r²SCAN run on CuGa2AsSe2 (space group Cmc21) finished: shear modulus = 32.1 GPa, Young's modulus = 82.4 GPa, Poisson ratio = 0.28, density = 5.36 g/cm³, hydrostatic bulk modulus = 63.7 GPa, universal anisotropy index = 0.28
r²SCAN run on tetragonal Y₂Ni₃Ga₄Al (space group P4̄m2) finished: shear modulus = 42.4 GPa, Young's modulus = 113 GPa, Poisson ratio = 0.33, density = 6.61 g/cm³, hydrostatic bulk modulus = 113 GPa, universal anisotropy index = 0.25
r²SCAN run on hexagonal Zr₂CrAl₃ (space group P6₃/mmc) finished: shear modulus = 89.5 GPa, Young's modulus = 213 GPa, Poisson ratio = 0.19, density = 4.93 g/cm³, hydrostatic bulk modulus = 116 GPa, universal anisotropy index = 0.02
r²SCAN run on Ba2CaCuGa2F14 (space group C2/c) finished: shear modulus = 31.0 GPa, Young's modulus = 79.7 GPa, Poisson ratio = 0.29, density = 4.84 g/cm³, hydrostatic bulk modulus = 62.0 GPa, universal anisotropy index = 0.16
r²SCAN run on Ba2In2O5 (space group I-42m) finished: shear modulus = 33.9 GPa, Young's modulus = 91.1 GPa, Poisson ratio = 0.34, density = 6.20 g/cm³, hydrostatic bulk modulus = 97.4 GPa, universal anisotropy index = 0.59
r²SCAN run on SmCoAsO (space group P4/nmm) finished: shear modulus = 55.7 GPa, Young's modulus = 142 GPa, Poisson ratio = 0.28, density = 7.78 g/cm³, hydrostatic bulk modulus = 104 GPa, universal anisotropy index = 0.47
r2SCAN+rVV10 run on triclinic C₁₄H₁₅NO₂ (space group P1̄) finished: shear modulus = 5.0 GPa, Young's modulus = 13.3 GPa, Poisson ratio = 0.33, density = 1.42 g/cm³, hydrostatic bulk modulus = 12.3 GPa, universal anisotropy index = 6.7
r²SCAN run on hexagonal Sc₃FeGa₃Sn₂ (space group P6̄2m) finished: shear modulus = 49.3 GPa, Young's modulus = 123 GPa, Poisson ratio = 0.24, density = 6.11 g/cm³, hydrostatic bulk modulus = 80.0 GPa, universal anisotropy index = 0.34
r²SCAN run on rhombohedral Ca₂BiSbO₆ (space group R3̄) finished: shear modulus = 62.3 GPa, Young's modulus = 161 GPa, Poisson ratio = 0.29, density = 5.98 g/cm³, hydrostatic bulk modulus = 128 GPa, universal anisotropy index = 0.40
r²SCAN run on tetragonal CaZr₄Ru₅ (space group P4/mmm) finished: shear modulus = 74.7 GPa, Young's modulus = 192 GPa, Poisson ratio = 0.29, density = 8.47 g/cm³, hydrostatic bulk modulus = 149 GPa, universal anisotropy index = 0.46
r²SCAN run on tetragonal Np₂Pt₂In (space group P4/mbm) finished: shear modulus = 36.7 GPa, Young's modulus = 98.3 GPa, Poisson ratio = 0.34, density = 14.2 g/cm³, hydrostatic bulk modulus = 103 GPa, universal anisotropy index = 0.24
r²SCAN run on monoclinic TlCuAsO₄ (space group C2/c) finished: shear modulus = 14.6 GPa, Young's modulus = 36.5 GPa, Poisson ratio = 0.25, density = 6.01 g/cm³, hydrostatic bulk modulus = 19.0 GPa, universal anisotropy index = 2.3
r²SCAN run on cubic CaYNi₄ (space group F4̄3m) finished: shear modulus = 43.9 GPa, Young's modulus = 117 GPa, Poisson ratio = 0.33, density = 6.71 g/cm³, hydrostatic bulk modulus = 115 GPa, universal anisotropy index = 0.26
r²SCAN run on tetragonal Sc₄Co₃Au (space group P4/mmm) finished: shear modulus = 60.3 GPa, Young's modulus = 152 GPa, Poisson ratio = 0.26, density = 6.88 g/cm³, hydrostatic bulk modulus = 104 GPa, universal anisotropy index = 0.02
r²SCAN run on orthorhombic Y₃MoC₃ (space group Cmcm) finished: shear modulus = 67.4 GPa, Young's modulus = 171 GPa, Poisson ratio = 0.27, density = 5.50 g/cm³, hydrostatic bulk modulus = 121 GPa, universal anisotropy index = 0.31
r²SCAN run on monoclinic Ba₂Sr₅Ca₅ (space group C2/m) finished: shear modulus = 5.6 GPa, Young's modulus = 14.6 GPa, Poisson ratio = 0.31, density = 2.42 g/cm³, hydrostatic bulk modulus = 12.7 GPa, universal anisotropy index = 4.0
r²SCAN run on tetragonal Sc₂TiZnC (space group P4/mmm) finished: shear modulus = 91.8 GPa, Young's modulus = 218 GPa, Poisson ratio = 0.19, density = 4.27 g/cm³, hydrostatic bulk modulus = 115 GPa, universal anisotropy index = 0.09
r²SCAN run on tetragonal MgHf₂Rh₂ (space group P4/mbm) finished: shear modulus = 44.5 GPa, Young's modulus = 121 GPa, Poisson ratio = 0.36, density = 10.6 g/cm³, hydrostatic bulk modulus = 143 GPa, universal anisotropy index = 0.53
r²SCAN run on tetragonal CaLa₃Zn₂ (space group P4/mmm) finished: shear modulus = 19.3 GPa, Young's modulus = 47.8 GPa, Poisson ratio = 0.24, density = 5.19 g/cm³, hydrostatic bulk modulus = 29.0 GPa, universal anisotropy index = 0.78
r²SCAN run on tetragonal YMg₄Au₂ (space group P4₂/mnm) finished: shear modulus = 17.3 GPa, Young's modulus = 47.3 GPa, Poisson ratio = 0.36, density = 6.41 g/cm³, hydrostatic bulk modulus = 50.7 GPa, universal anisotropy index = 12
r2SCAN+rVV10 run on monoclinic C₄H₂₁NO₆ (space group P2₁/m) finished: shear modulus = 7.1 GPa, Young's modulus = 18.6 GPa, Poisson ratio = 0.30, density = 1.23 g/cm³, hydrostatic bulk modulus = 15.3 GPa, universal anisotropy index = 0.91
r²SCAN run on tetragonal CaPd₄Sb₂ (space group P4₂/mnm) finished: shear modulus = 31.2 GPa, Young's modulus = 85.6 GPa, Poisson ratio = 0.37, density = 8.61 g/cm³, hydrostatic bulk modulus = 109 GPa, universal anisotropy index = 1.0
r²SCAN run on tetragonal Zr₅Fe₄Ru (space group P4/mmm) finished: shear modulus = 63.8 GPa, Young's modulus = 166 GPa, Poisson ratio = 0.30, density = 7.90 g/cm³, hydrostatic bulk modulus = 140 GPa, universal anisotropy index = 0.96
r2SCAN+U run on trigonal Ba₂Fe₂AlF₁₁ (space group P3₂) finished: shear modulus = 20.2 GPa, Young's modulus = 54.2 GPa, Poisson ratio = 0.34, density = 4.67 g/cm³, hydrostatic bulk modulus = 54.6 GPa, universal anisotropy index = 0.88
r²SCAN run on trigonal PbAlIO₆ (space group P312) finished: shear modulus = 53.4 GPa, Young's modulus = 138 GPa, Poisson ratio = 0.29, density = 6.27 g/cm³, hydrostatic bulk modulus = 105 GPa, universal anisotropy index = 0.97
r²SCAN run on cubic Ca₆Ge₂O (space group Fm3̄m) finished: shear modulus = 42.2 GPa, Young's modulus = 97.0 GPa, Poisson ratio = 0.15, density = 3.05 g/cm³, hydrostatic bulk modulus = 46.1 GPa, universal anisotropy index = 0.02
r²SCAN run on Ca5Sn3H (space group I4/mcm) finished: shear modulus = 25.7 GPa, Young's modulus = 63.5 GPa, Poisson ratio = 0.23, density = 3.72 g/cm³, hydrostatic bulk modulus = 39.3 GPa, universal anisotropy index = 0.35
r²SCAN run on trigonal Zr₃GeCN (space group P3̄m1) finished: shear modulus = 102 GPa, Young's modulus = 258 GPa, Poisson ratio = 0.26, density = 6.89 g/cm³, hydrostatic bulk modulus = 181 GPa, universal anisotropy index = 0.18
r²SCAN run on triclinic La₃NiSiS₇ (space group P1) finished: shear modulus = 32.1 GPa, Young's modulus = 82.9 GPa, Poisson ratio = 0.29, density = 4.45 g/cm³, hydrostatic bulk modulus = 65.9 GPa, universal anisotropy index = 0.12
r2SCAN+U run on ZnNiRhO4 (space group Imma) finished: shear modulus = 61.1 GPa, Young's modulus = 165 GPa, Poisson ratio = 0.35, density = 6.50 g/cm³, hydrostatic bulk modulus = 182 GPa, universal anisotropy index = 0.30
r²SCAN run on monoclinic La₃Rh₄Al₂ (space group C2/m) finished: shear modulus = 18.1 GPa, Young's modulus = 51.2 GPa, Poisson ratio = 0.41, density = 7.66 g/cm³, hydrostatic bulk modulus = 96.2 GPa, universal anisotropy index = 1.5
r²SCAN run on Zr4Pd3Pt (space group Pm) finished: shear modulus = 36.1 GPa, Young's modulus = 100 GPa, Poisson ratio = 0.39, density = 9.59 g/cm³, hydrostatic bulk modulus = 149 GPa, universal anisotropy index = 1.5